With HSE06+D3(BJ), we obtain for monoclinic Bi₂OTe₂ (space group C2/m) a V/N of 26.9 Å³ per atom. With optPBE-vdW, we obtain for CrMn2Ni (space group P4/mmm) (remark: doubtful) a density of states within about 0.2 eV of the Fermi energy of 0.902 states/eV per atom, an average electron speed at the Fermi level of 2.147 10⁵ m/s, a spin polarization ratio near the Fermi energy of -48.44 % and a maximum local spin moment of 2.704 Bohr magnetons. With r²SCAN-L, we obtain for Y2C (space group P-3m1) an enthalpy of formation of -0.41 eV per atom. Calculations on tetragonal ordered ZnS₀.₂₅Se₀.₇₅ (space group I4̄2m) with r²SCAN+D3(BJ)-ATM yield a computed E_gap of 2.04 eV.